{"formula": "gas-phase dissociative ionization e⁻ + LaCl2(SMe) → LaCl(SMe) + Cl⁺ + 2 e⁻", "xc": "CCSD(T)//ωB97X-D3(BJ)", "remark": "not checked against measurements", "thermochemical onset at 0 K [eV]": 18.22}
{"formula": "Ge(100)-(2×1):H,OH (one of each per dimer, OH at the same end of every dimer in a row)", "case": "band of the umbrella of CH3 bonded to Si (3 modes per cell) at the reacting site after the step O-H* + SiMe3(NMe2) → O-SiMe3* + HNMe2, in-plane cell area of 1.3 nm²", "xc": "r²SCAN+rVV10", "remark": "not checked against measurements; this method's intensities are noisy on Si and Ge, and weak ones by twofold or more; the product may have lower forms", "I_IR per cell (E ⊥ surface) [km/mol]": 24}
{"formula": "amorphous In-Zn mixed oxide with a molar In-to-Zn ratio of 5:1", "case": "In atom (bonded to 5 O; 3.78 Å from the defect) at an O vacancy holding one H (charge +1; as H on metal; the missing O was bonded to 4 In and 1 Zn; nearest metals Zn at 1.9 Å, In at 2.4 Å, In at 2.6 Å, In at 2.8 Å and In at 2.8 Å)", "xc": "DFT (r2SCAN)", "remark": "not checked against measurements; a learned potential made the glass; without the cell's charged background, about 0.2 eV higher per unit of positive charge; with the core hole its sign may differ", "initial-state indium 1s core-electron binding energy minus its mean value in the film without defects [eV]": 0.02, "initial-state In 1s core-level binding energy shift relative to the same atom in the defect-free structure [eV]": 0.24}
{"formula": "unsupported (101) slab of rutile SnO₂ (space group P42/mnm) containing 6 cation layers", "case": "uncovered surfaces", "xc": "r²SCAN+rVV10", "remark": "not checked against measurements", "tensile surface stress along the 4.75 Å in-plane lattice vector (compression negative) [N/m]": 3.05, "τ_⊥ (surface stress normal to the 4.75 Å cell edge, tension positive) [N/m]": 3.31, "magnitude of the surface shear stress along the 4.75 Å cell edge [N/m]": 0.00}
{"formula": "gas-phase bond cleavage in COF₂⁻ yielding CF₂ + O⁻", "xc": "ωB97M-V//ωB97X-D3(BJ)", "remark": "not checked against measurements", "dissociation energy at 0 K [eV]": 5.28}
{"formula": "substitutional nitrogen impurity (N_O) in amorphous In-Ga-Zn-O of composition In:Ga:Zn = 4:2:3", "case": "O site with d(O–Ga) = 1.85 Å and d(O–In) = 2.09, 2.14 Å in the defect-free cell", "xc": "DD-PBE0", "remark": "a learned potential made the glass; not checked against measurements, and a related check on crystals missed; a single hole may be bound too weakly; one site in one model; includes a lasting rearrangement of the glass", "effective correlation energy U_eff [eV]": 0.83}
{"formula": "Cu", "sg": "Fm3̄m, #225", "case": "freestanding 5.01-nm-thick (100)-oriented thin film, 28 monolayers", "xc": "PBEsol on rescaled r²SCAN geometries", "remark": "not checked against measurements", "energy per atom relative to the bulk crystal at 0 K [eV atom⁻¹]": 0.050, "energy relative to bulk, normalised to the nominal surface area (T = 0 K) [J/m²]": 1.77}
{"formula": "free-standing (0001)-cut membrane of corundum-structured Al₂O₃ (R3̄c) comprising 8 cationic layers", "case": "4.8 × 4.8 × 13.0 Å cell setting, surface peroxide formed by adding 1 O per face per 20 Å² cell", "xc": "r²SCAN+rVV10", "remark": "not checked against measurements", "cation layer 1 effective coordination number (layers numbered from the surface, mean of top and bottom)": 4.8, "cation layer 2 effective coordination number (layers numbered from the surface, mean of top and bottom)": 5.9, "cation layer 3 effective coordination number (layers numbered from the surface, mean of top and bottom)": 5.8, "cation layer 4 effective coordination number (layers numbered from the surface, mean of top and bottom)": 5.8}
{"formula": "thermal ALD cycle Ir(acac)(CO)₂ / purge / HCOOH / purge for Ir on Ir(211)", "case": "doses: 10 Pa for 2 s then 100 Pa for 10 s, with 5 s purges, acac: acetylacetonate", "xc": "a mean-field microkinetic model on rev-vdW-DF2 (worse than guessing on published processes)", "remark": "this model missed its lab check; every site acts as a step edge in the model; the precursor already loosens a ligand as it lands; the model has no sink for the precursor's carbon, so any that stays limits growth; self-limited growth, with solid C favoured", "net areal density of Ir atoms added per cycle at 300 °C [atoms/nm²]": 4.6}
{"formula": "gas-phase dissociation Si(tBu)F3⁺ → Si(tBu)F2 + F⁺", "xc": "ωB97M-V//ωB97X-D3(BJ)", "remark": "not checked against measurements", "dissociation energy at 0 K [eV]": 14.59}
{"formula": "interstitial H in a non-crystalline In-Ga-Zn mixed oxide (In:Ga:Zn = 2:1:1 by moles of metal)", "case": "charge state q = -1, hydroxyl with r(O–In) = 2.24, 2.35, 2.48 Å and r(H···O) = 2.55 Å to the next O", "xc": "DFT (r2SCAN)", "remark": "a learned potential made the glass; this method's wavenumbers just missed their lab check", "harmonic O–H stretch wavenumber [1/cm]": 3720, "d_O-H [Å]": 0.968, "q_Bader(H) [e]": 0.56}
{"formula": "InGaZnO₄", "sg": "P2/m, #10", "case": "substitutional tungsten on the indium site neighboring a zinc-on-gallium antisite defect, ordered cation sublattice, most stable configuration taken separately for each charge state", "xc": "hybrid DFT (HSE06)", "remark": "the supercell may bias an open shell's anisotropy; not checked against measurements", "slope of the defect formation energy versus biaxial strain in the (001) plane (tensile positive) for charge state 0 [meV/%]": 15, "slope of defect formation energy vs. axial tensile strain, uniaxial stress in the [100] direction, q = 0 [meV/%]": -4}
{"formula": "4H-SiC", "case": "titanium at an interstitial site, 4H polytype, charge 0, spin 1, about Cs symmetry, nucleus: C with 4 Si at 1.80 to 1.97 Å and 1 Ti at 2.14 Å, 2.14 Å from the atom with the most spin, mean of 2 alike", "xc": "r²SCAN on HSE06 geometries", "remark": "the ground state is unsure", "N↑ − N↓ in the atom's Voronoi cell [electrons]": 0.083}
{"formula": "WO(C2H5)Cl3 adsorbed on W(110)", "xc": "rev-vdW-DF2", "remark": "some starts fell apart, so it may be short-lived", "intramolecular C–H bond length of the adsorbed species [Å]": 1.20, "d_C–C of the adsorbed species [Å]": 1.53, "longest intra-adsorbate W-Cl bond length [Å]": 2.62, "intramolecular W–O bond length of the adsorbed species [Å]": 2.35}
{"formula": "amorphous Si3N4 with 4.3 NH2 and 4.3 NH per nm²", "case": "etch step (*N)3SiF + HF(g) + H2O(g) → (*N)2SiF2 + *NH + H2O(g) (HF breaking the Si-N back bond, with H2O as the proton's relay), at a site where one Si atom starts bonded to F at 1.59, N at 1.73, N at 1.76, N at 1.78 Å, 1.16 nm² cell", "xc": "ωB97M-V//r²SCAN+rVV10", "remark": "r2SCAN+rVV10 missed its lab check on barriers; its edge-sharing tetrahedra may be unusually reactive; one patch of a glass that a learned potential made; one site of one small amorphous model; the surface is metastable, as it has a lower form", "energy barrier from the adsorbed state [eV]": 1.22, "transition state energy with respect to the separated reactants [eV]": -0.15}
{"formula": "wurtzite GaN doped with 8.33% Lu on the cation sites", "case": "(0001) film, biaxial strain ε = +1%, one quasi-random cation arrangement in a Ga₄₄Lu₄N₄₈ cell", "xc": "DFT (r2SCAN)", "remark": "the same calculation in r2SCAN+rVV10 missed its lab check", "ε_xx^∞ (x ⊥ c)": 5.59, "ion-clamped dielectric constant parallel to c": 5.69}
{"formula": "InP(110) (clean surface)", "case": "reacted O3 (split into 3 × O (on In and P)), 0.68 nm⁻² coverage", "xc": "r²SCAN on r²SCAN+rVV10 geometries", "remark": "other products may be lower", "vacuum level (VL) shift due to the adsorbate, referenced to the adsorbate-free surface [eV]": 0.01}
{"formula": "monoclinic HfO₂", "case": "substitutional nitrogen on the oxygen site neighboring substitutional titanium on the hafnium site, defect charge +3, O site with CN = 3, C1 point symmetry", "xc": "HSE06 at r²SCAN's lattice", "remark": "the structure may be metastable in r2SCAN", "⟨d(N–O)⟩ over 2 O neighbors of the defect N [Å]": 1.421}
{"formula": "amorphous In-Ga mixed oxide with a molar In-to-Ga ratio of 2:1", "case": "O atom (bonded to 2 In and 1 Ga; 3.33 Å from the defect) at interstitial H (charge -1; as a hydroxyl; nearest metals Ga at 2.4 Å, In at 2.7 Å, In at 2.8 Å, In at 2.8 Å and In at 3.2 Å)", "xc": "DFT (r2SCAN)", "remark": "not checked against measurements; a learned potential made the glass; it may ionize in a larger cell; metals trap two of the electrons, and in HSE06 such forms are almost never as stable as charge +1; without the cell's charged background, about 0.2 eV higher per unit of positive charge; with the core hole its sign may differ", "initial-state oxygen 1s core-electron binding energy minus its mean value in the film without defects [eV]": -0.21, "initial-state O 1s core-level binding energy shift relative to the same atom in the defect-free structure [eV]": -0.09}
{"formula": "gaseous carbonyl sulfide (COS)", "case": "O atom (bonded to C), single molecule in vacuum", "xc": "r²SCAN on r²SCAN+rVV10 geometries", "Bader atomic charge q(O) in the electronic ground state [e]": -1.09, "final-state partial charge on O from Bader analysis, including the charge of the core hole [e]": -0.60}
{"formula": "isolated neutral N–Ar atom pair", "case": "lowest-energy electronic solution found, head-on encounter, energy as E_CM", "xc": "scalar-relativistic r²SCAN", "remark": "not checked against measurements", "closest-approach distance at 1000 eV [Å]": 0.3289, "closest-approach distance at 3000 eV [Å]": 0.1978}
{"formula": "dimerized Si(100) (2×1) with a monolayer of H, one on each dimer atom", "case": "C atom (in C3H7Cl2Si; bonded to 2 H, C and Si) of the adsorbed product of the step Si-H* + Si(nPr)Cl3 → Si-Si(nPr)Cl2* + HCl, 0.85 nm⁻² coverage", "xc": "HSE06 ΔSCF on r²SCAN+rVV10 geometries", "remark": "its lab check passed, but had no case like this; the product may have lower forms", "C 1s binding energy (referenced to the vacuum level of the adsorbate-free surface, calibrated to one measured line) [eV]": 289.03}
{"formula": "gas-phase reaction MoH2Cp2 + Si(OH)(NH2)3 → MoH(OSi(NH2)3)Cp2 + H2", "case": "second reactant: a molecular model of a silanol on nitride; surface modeled: silicon nitride", "xc": "transition-state theory with Eckart tunneling on PW6B95-D3(BJ)//ωB97X-D3(BJ)", "remark": "not checked against measurements", "decadic logarithm of the reaction rate constant in cm³ per molecule per second at 100 °C in the high-pressure limit": -41.9, "decadic logarithm of the reaction rate constant in cm³ per molecule per second at 200 °C in the high-pressure limit": -36.4, "decadic logarithm of the reaction rate constant in cm³ per molecule per second at 300 °C in the high-pressure limit": -32.7, "decadic logarithm of the reaction rate constant in cm³ per molecule per second at 400 °C in the high-pressure limit": -30.1}
{"formula": "isolated neutral Sc–In atom pair", "case": "lowest-energy electronic solution found, interaction potential in units of the bare nucleus–nucleus Coulomb energy", "xc": "scalar-relativistic r²SCAN", "remark": "not checked against measurements; the basis may hold a barely bound electron too tightly", "screening function of the repulsive pair potential at 0.25 Å": 0.178}
{"formula": "MoO₂Cl₂(ads) → MoOCl₂(ads) + O(ads) on Mo(110) at a Cl precoverage of 8.0 nm⁻²", "case": "in-plane cell area 1.12 nm²", "xc": "optB88-vdW//rev-vdW-DF2", "remark": "the same calculation in rev-vdW-DF2 missed its lab check on clean surfaces' barriers; the saddle has no imaginary mode on a rigid slab; the layer rearranges into a higher form than its reference, and a lower one may exist", "apparent activation energy relative to the gas-phase reactant [eV]": -0.67, "transition-state destabilisation relative to the clean surface, both energies referenced to the gas (positive = less stable) [eV]": 4.05}
{"formula": "ordered Hf₀.₅Zr₀.₅O₂", "sg": "Pc, #7", "case": "interstitial sulfur (Sᵢ) diffusion, an ordered alloy, path: the lowest for long-range travel along one line, charge +2", "xc": "DFT (r2SCAN)", "remark": "not checked against measurements", "migration energy [eV]": 1.39}
{"formula": "adsorbed SF₆ on rutile TiO₂(110) after chlorination to 2.6 terminal plus 2.6 bridging Cl per nm²", "case": "adsorbed as the whole molecule, 0.87 per square nanometre", "xc": "rev-vdW-DF2//r²SCAN+rVV10", "remark": "not checked against measurements; depends on the slab's thickness", "ΔE_ads (negative means binding) [eV]": -0.33}
{"formula": "aqueous Si–N bond cleavage by F⁻ at a Si(NH₂)-NH corner site of the Si₄(NH)₆ cage model of silicon nitride (other corners H-terminated)", "case": "1 M etchant, 3 more waters treated explicitly, associative channel", "xc": "ωB97M-V/SMD//B3LYP-D4", "remark": "this method missed its lab check", "Gibbs free energy of the product complex relative to the separated reactants at 25 °C [kJ mol⁻¹]": -20.6}
{"formula": "a-InGaZnO (In:Ga:Zn = 1:1:4)", "case": "O atom (bonded to 3 In and 1 Zn; 3.79 Å from the defect) at interstitial H (charge +1; as a hydroxyl; nearest metals Zn at 2.3 Å, Zn at 2.5 Å, Zn at 2.5 Å, In at 2.6 Å and Ga at 2.7 Å)", "xc": "DFT (r2SCAN)", "remark": "such values missed their lab check; a learned potential made the glass", "¹⁷O C_Q [MHz]": -2.45, "EFG tensor asymmetry": 0.60}
{"formula": "a-Ga₂O₃", "case": "Ga atom (bonded to 4 O; to 5 O without the defect; 2.78 Å from the defect) at interstitial H (charge -1; as a hydroxyl; nearest metals Ga at 2.6 Å, Ga at 2.6 Å, Ga at 2.8 Å, Ga at 2.9 Å and Ga at 3.1 Å)", "xc": "DFT (r2SCAN)", "remark": "not checked against measurements; a learned potential made the glass; metals trap two of the electrons, and in HSE06 such forms are almost never as stable as charge +1; includes a lasting rearrangement of the glass; without the cell's charged background, about 0.2 eV higher per unit of positive charge; with the core hole its sign may differ", "initial-state gallium 1s core-electron binding energy minus its mean value in the film without defects [eV]": -0.38, "initial-state Ga 1s core-level binding energy shift relative to the same atom in the defect-free structure [eV]": 0.09}
{"formula": "clean Si(001)-2×1", "case": "reaction BH3(g) → BH2* + H* (dissociative adsorption) at neighbouring atoms of two dimers in one row (bare Ge and bare Ge), 2.36 nm² cell", "xc": "r²SCAN+rVV10", "remark": "this method missed its lab check on barriers; a higher saddle may lie on the way", "energy barrier measured from the adsorbed state [eV]": 1.05, "E_TS relative to separated reactants [eV]": -0.82, "backward reaction barrier [eV]": 0.32}
{"formula": "gaseous Zr(NHMe)(OMe)3", "case": "name: trimethoxo(methylamido)zirconium", "xc": "binary-encounter-Bethe (BEB) theory on Hartree-Fock orbitals with an ωB97M-V threshold", "remark": "not checked against measurements; Hartree-Fock's electronic state may differ from DFT's", "total electron ionization cross section at 10 eV [Å²]": 0.330, "total electron ionization cross section at 12 eV [Å²]": 0.788, "total electron ionization cross section at 15 eV [Å²]": 2.58, "total electron ionization cross section at 20 eV [Å²]": 6.84, "total electron ionization cross section at 30 eV [Å²]": 13.8, "total electron ionization cross section at 50 eV [Å²]": 20.0}